DFT results

We ran r2SCAN+rVV10 on Cl6KNaPb2 (space group R3, No. 146) and found that its in-plane (ab) electron effective mass is 1.1 m_e and its m_e* along c is 1.1 m_e.
We ran r2SCAN on AcK2O5Rh (space group Immm, No. 71) and found that its V_zz at the K nucleus is -3.13 ×10²¹ V/m², its EFG asymmetry parameter η at the K site is 0.08, its abs(C_Q) for K is 4.57 MHz, its highest zero-field quadrupole resonance frequency of the K nuclei is 2.29 MHz, its V_zz at the Rh nucleus is -2.59 ×10²¹ V/m² and its EFG asymmetry parameter η at the Rh site is 0.62.
We ran r2SCAN+rVV10 on C24H24MnN2O8 (space group P-1) and found that its effective valence band density of states (300 K) is 6.2e+20 cm⁻³, its valence-band separation E_v1 − E_v2 within the VBM spin channel is 0.23 eV and its depth of the opposite-spin valence-band top below the VBM is 1.77 eV.
When La3PTe2 (space group P-3m1, No. 164) is calculated with r2SCAN+rVV10 (remark: metallic, and in good metals electrons carry most of the heat), the B/G is 1.89, the longitudinal sound velocity is 4.25 km s⁻¹, the v_t is 2.37 km s⁻¹, the Debye velocity is 2.64 km s⁻¹, the characteristic Debye temperature Θ is 248 K and the lower limit of lattice thermal conductivity is 0.50 W m⁻¹ K⁻¹.
We ran r2SCAN+rVV10 on C7H14O2Cl2 (space group P1, No. 1) and found that its C24 is 5.9 GPa, its C25 is -0.2 GPa, its C26 is -2.3 GPa, its C34 is 15.7 GPa, its C35 is -5.7 GPa and its C36 is -2.1 GPa.
We ran r2SCAN on Ca3NiSn4 (space group Pmmn, No. 59) and found that its wavelength of the reflectance dip is 610 nm and its reflectivity at the dip is 47 %.
We ran r2SCAN on NaCm(SO4)2 (space group P-1, No. 2) and found that its m*_DOS (electrons) is 43 m_e, its effective density of states in the conduction band at 300 K is 7.1e+21 cm⁻³, its energy of the next same-spin conduction band above the lowest conduction band is 0.02 eV, its effective mass of holes is 10 m_e, its m_dh* is 13 m_e and its effective valence band density of states (300 K) is 1.1e+21 cm⁻³.
When BaKO4V (space group Pnma, No. 62) is calculated with r2SCAN, the m*_DOS (electrons) is 20 m_e, the effective density of states in the conduction band at 300 K is 2.2e+21 cm⁻³, the energy of the next conduction band above the lowest one is 0.00 eV, the effective mass of holes is 4.3 m_e, the m_dh* is 7.4 m_e and the effective valence band density of states (300 K) is 5.1e+20 cm⁻³.
When LiTa2H6 (space group C2/m) is calculated with r2SCAN, the mean imaginary dielectric constant ε₂ due to interband transitions at wavelengths of 800 to 2500 nm is 7.5.
When Ag2BaEuF2Se2 (space group P4mm, No. 99) is calculated with r2SCAN, the average atomic basin volume of silver from Bader analysis is 19.7 Å^3, the average atomic basin volume of barium from Bader analysis is 24.1 Å^3, the average atomic basin volume of europium from Bader analysis is 19.4 Å^3, the average atomic basin volume of selenium from Bader analysis is 29.0 Å^3 and the average atomic basin volume of fluorine from Bader analysis is 14.1 Å^3.
We ran r2SCAN shifted to the HSE06 gap on AlBLi2S4 (space group I-4, No. 82) and found that its direct optical absorption onset E_onset at 1 μm⁻¹ is 4.76 eV, its theoretical absorption onset energy minus bandgap is 0.69 eV, its direct optical absorption onset E_onset at 10 μm⁻¹ is 5.36 eV, its coefficient of direct absorption for 589 nm light is 0.00 per μm and its ideal solar cell efficiency η (thickness L = 0.5 μm, direct absorption) is 0.0 %.
We ran r2SCAN on La3Pt2Si4Zn2 (space group Immm, No. 71) and found that its wavelength of the reflectance dip is 690 nm and its reflectivity at the dip is 43 %.
When InLaRh (space group P-62m, No. 189) is calculated with r2SCAN, the abs. cross section per particle volume (small sphere in water, 400–700 nm) is 16 μm²/μm³ and the abs. cross section per particle volume (small sphere in water, 700–1350 nm) is 6.9 μm²/μm³.
We ran r2SCAN on CoRh4Ru (space group Pmmm, No. 47) and found that its nearest-neighbour spacing d(Rh–Rh) is 2.57 Å, its first-neighbor distance r(Co–Rh) is 2.64 Å and its first-neighbor distance r(Ru–Rh) is 2.66 Å.
We ran r2SCAN on Ca3In3NiSi2 (space group P-62m, No. 189) and found that its C11 is 116 GPa, its C12 is 28.7 GPa, its C13 is 45.4 GPa, its C33 is 100 GPa and its C44 is 56.6 GPa.
We ran r2SCAN on B2PdRh3 (space group Pm, No. 6) and found that its optical dielectric constant (real part, 633 nm) is -4.0 and its imaginary part of the relative permittivity at 633 nm is 18.
When Al2InSc8 (space group Immm, No. 71) is calculated with r2SCAN, the V_zz at the In nucleus is -2.13 ×10²¹ V/m², the EFG asymmetry parameter η at the In site is 0.43, the abs(C_Q) for In is 39.8 MHz, the highest zero-field quadrupole resonance frequency of the In nuclei is 6.54 MHz, the V_zz at the Al nucleus is 1.62 ×10²¹ V/m² and the EFG asymmetry parameter η at the Al site is 0.89.
We ran r2SCAN on Ag2O4Pu (space group P2/m, No. 10) and found that its b-axis electron effective mass is 4.0 m_e, its effective electron mass at 5° to the a direction is 6.6 m_e and its electron effective mass m_e* at 5° from the (001) normal is 35 m_e.
We ran r2SCAN on Al9Co4Y11 (space group Cmmm, No. 65) and found that its largest on-site spin moment (sphere-integrated) is 1.09 μB and its stabilization energy of the best altermagnetic state over the best competing magnetic state is -11 meV per magnetic atom.
When C6H12Br2N4NiO2 (space group P2_1/c, No. 14) is calculated with HSE06, the theoretical minimum direct band gap is 4.53 eV.
When As2BaInRb2 (space group Pmc2_1, No. 26) is calculated with r2SCAN+rVV10, the worst-axis ρ_0λ is 882 ×10⁻¹⁶ Ω m².
When C30H30N6O4 (space group P-1, No. 2) is calculated with HSE06, the theoretical energy band gap is 0.5 eV.
We ran r2SCAN+U shifted to the HSE06 gap on Cs2UIBr5 (space group I4mm) and found that its refractive index in the long-wavelength limit is 1.79, its ε_∞ is 3.19, its RI at 589 nm is 1.83, its Δn (long-wavelength limit) is 0.017, its optical anisotropy Δn (589 nm) is 0.023 and its ν_d is 24.
When C4Nb2ScTa (space group P2/m, No. 10) is calculated with r2SCAN, the optical dielectric constant (real part, 633 nm) is 4.4 and the imaginary part of the relative permittivity at 633 nm is 7.9.